Compound	Space group	System	Method	Remark	Substitution energy E_sub [eV]
GeAs₂Te₄	R3̄m	Ir replacing Ge (Ir_Ge), 1 in 4	HSE	doubtful: it includes the strain energy of another functional's geometry	-0.07
Zr₂ZnGa₃	R3̄m	Ti replacing Zr (Ti_Zr), 1 in 8	r²SCAN	-	0.63
Sc₂CoAl₈	P4/mmm	Ti replacing Sc (Ti_Sc), 1 in 8	r²SCAN	-	0.35
wurtz-stannite Ag₂CdSnS₄	-	Pb replacing Ag (Pb_Ag), 1 in 8	SevenNet-0 (machine-learned potential)	-	-0.44
rhombohedral BFO	R3c	B replacing Fe (B_Fe), 1 in 8	r²SCAN	-	-1.30
SrNiSn₃	I4mm	K replacing Sr (K_Sr), 1 in 5	r²SCAN+SOC	doubtful: it includes the strain energy of another functional's geometry	1.29
1T-silicon ditelluride	-	Sb replacing Te (Sb_Te), 1 in 36	rev-vdW-DF2	doubtful: it includes the strain energy of another functional's geometry	0.55
RbTlCdSe₂	C2/m	As replacing Se (As_Se) (3-fold site), 1 in 12	HSE	-	2.14
Cu₂HgSnSeTe₃	Cm	As replacing Se (As_Se), 1 in 4	PET-MAD-S 1.6 (machine-learned potential)	-	0.78
C15 TiCr₂	-	Ca replacing Cr (Ca_Cr), 1 in 16	GGA-PBEsol	-	5.16
Ti₄VC₂N₃	R3m	S replacing N (S_N) (site 3 of 3), 1 in 12	GGA-PBEsol	-	1.76
NaIn2GaF6	Fm-3m	Pb substituting for Ga, 1 in 4	r²SCAN+rVV10	-	2.78
La₃Y₂Sn₃	P6₃/mcm	Cd replacing Sn (Cd_Sn), 1 in 12	HSE	doubtful: it includes the strain energy of another functional's geometry	1.89
MgCdHg6S8	P-42m	Se substituting for S (next to 1 Cd and 3 Hg), 1 in 16	PBEsol+D3	doubtful: it includes the strain energy of another functional's geometry	0.54
Mg₃Cu₈In	P3m1	Sn replacing Mg (Sn_Mg) (next to 12 Cu, 1 In and 3 Mg), 1 in 9	PET-OMat-S (machine-learned potential)	-	0.31
Cd5Zn5S8Te2	P1	In substituting for Cd (site 5 of 5), 1 in 10	GGA-PBEsol	doubtful: it relaxed to a cell whose proportions differ from the given one's by over 8%	0.98
Mg₂Ga₅	I4/mmm	In replacing Mg (In_Mg), 1 in 12	HSE	doubtful: it includes the strain energy of another functional's geometry	0.93
MnNi₆Zn	P4/mmm	Cu replacing Zn (Cu_Zn), 1 in 4	r²SCAN	-	0.70
SrScP	P4/nmm	B substituting for P, 1 in 8	TM	doubtful: it includes the strain energy of another functional's geometry	3.15
Co₂PdSi₂	P4/mbm	Bi replacing Si (Bi_Si), 1 in 12	HSE	doubtful: it includes the strain energy of another functional's geometry	3.68
PdTeI	P4₂/mmc	Se replacing Te (Se_Te), 1 in 8	optPBE-vdW	-	0.13
2H-NbSe2	P63/mmc	Ru substituting for Nb, 1 in 8	PET-OMat-S (machine-learned potential)	doubtful: it includes the strain energy of another functional's geometry	0.94
WTi₂SiC₄	P3m1	Mo replacing W (Mo_W), 1 in 4	HSE	-	-0.07
Ag₂CdSnS₂Se₂	Fmm2	Br replacing S (Br_S), 1 in 8	TPSS	doubtful: it includes the strain energy of another functional's geometry	0.21
Mg2SeTe	Cm	Cu substituting for Mg (site 4 of 4), 1 in 16	HSE	-	3.02
AgFeZr₂F₁₁	C2/m	Sc replacing Zr (Sc_Zr), 1 in 4	mBEEF	doubtful: it includes the strain energy of another functional's geometry	0.22
BiSb₃Te₃	C2/m	S replacing Te (S_Te) (next to 3 Sb), 1 in 18	DFT-LDA	doubtful: it includes the strain energy of another functional's geometry	-0.12
Ti4Co7Ge6	Im-3m	Zr substituting for Ti, 1 in 8	r²SCAN+rVV10	-	-0.34
AgIn₃As₂Te₂	P4̄m2	Sn replacing In (Sn_In) (next to 2 As and 2 Te), 1 in 12	PET-OMat-S (machine-learned potential)	-	0.57
Cu2SiO3	Cmc21	Al substituting for Si, 1 in 6	r²SCAN+D3(BJ)-ATM	-	0.19
Li₂UN₂	P3̄m1	P replacing N (P_N), 1 in 18	PBEsol+D4	doubtful: it includes the strain energy of another functional's geometry	2.03
Hf₃ZrS₃Se₅	P1	Cl replacing Se (Cl_Se) (site 1 of 5), 1 in 10	r²SCAN	doubtful: it includes the strain energy of another functional's geometry	-0.41